First-principles data

## Ag$_{2}$GaBO$_{4}$ (space group No. 82), (110) face
r²SCAN results
surface energy γ: 1.0 J/m²

## BaAg$_{6}$Ga$_{2}$ (space group No. 123)
r²SCAN results
formation energy E$_{f}$ of the most favorable swap defect between two different elements: 0.24 eV

## HfTaNb (space group No. 129), (001) face
r²SCAN results
workfunction: 3.3 eV

## Th$_{2}$ScGa$_{2}$ (space group No. 127), (211) face
r²SCAN results
surface energy γ: 1.4 J/m²

## Sc3Sb2Te (space group P-3m1)
r²SCAN results
elongation of the crystal's equilibrium form: 1
ECS flatness: 1.02
relative area of the most exposed facet family in the Wulff construction: 93 %
average surface energy of the equilibrium crystal shape: 0.531 J/m²
E$_{form}$ (5 nm NP): -1.081 eV per atom
sphericity of the Wulff shape: 0.82

## Ti$_{8}$W$_{56}$Zn (space group No. 160), non-spin-polarized
r²SCAN results
ΔH$_{f}$: 0.1 eV per atom

## Zr4AlC2 (space group Cmcm), dilute Se solute
r²SCAN results
heat of solution of selenium on the carbon sublattice: -2.40 eV
C-site substitutional solution enthalpy of Se at solute saturation: 0.84 eV
ΔV per Se-for-C substitution: 15.0 Å3

## TaAlGe (space group P3212)
r²SCAN results
ΔH$_{f}$: -0.3 eV per atom

## NbCd$_{8}$Zn$_{7}$Si$_{16}$P$_{32}$ (space group No. 82)
r²SCAN results
D$_{calc}$: 3.72 g/cm³
decomposition energy ΔE$_{d}$ (compound minus competing phases): 57 meV per atom
cohesive energy (E$_{coh}$): 3.56 eV per atom

## In$_{4}$SbSe$_{3}$ (space group No. 139)
r²SCAN+rVV10 results
formation energy E$_{f}$ of the most favorable swap defect between two different elements: 1.17 eV

## CuZn2GaSe4 (space group I-4)
r²SCAN+rVV10 results
magnetization M: 0.0 Bohr magnetons per atom

## pyrochlore Lu$_{2}$Ti$_{2}$O$_{7}$
r²SCAN results
electron polaron migration barrier: 0.10 eV

## MgHf$_{4}$N$_{5}$ (space group No. 87)
r²SCAN results
remark: 96% if the elements aren't told apart
relative area of the most exposed facet family in the Wulff construction: 63 %

## Ga$_{2}$SiTe (space group No. 122)
HSE06 with spin-orbit coupling where it matters, at 300 K results
valence-band DOS effective mass m$_{d}$* from HSE06: 0.31 m_0

## Zn$_{2}$Ge$_{2}$As$_{3}$P (space group No. 5)
r²SCAN results
ΔH$_{f}$: -0.2 eV per atom

## Y$_{2}$Si (space group No. 62), (001) face
r²SCAN results
surface energy γ: 1.1 J/m²